DFT results

Formula; Case; Functional; Remark; Electric quadrupole coupling constant C_Q of the O-17 nucleus [MHz]
amorphous oxide with a metal composition of In:Ga:Zn = 1:3:2; "O atom (bonded to 1 In and 3 Zn; 3.34 Å from the defect) at an O vacancy holding two H (charge +2; as one H on metal and a hydroxyl; the missing O was bonded to 2 In, 1 Ga and 1 Zn; nearest metals Ga at 1.7 Å, In at 2.2 Å, Zn at 2.6 Å, In at 2.7 Å and Ga at 3.7 Å)"; LAK on r²SCAN geometries; "such values missed their lab check; a learned potential made the glass"; -2.64